triclinic AlAsSSe₃ [P1, no. 1] (+0.8% [010] uniaxial strain) was studied in PET-MAD-S 1.6 (machine-learned potential), where its volume equals 27.0 Å³ per atom. B2 strontium telluride (under an applied pressure of 2 GPa) was studied in TPSS, where its volume equals 32.4 Å³ per atom.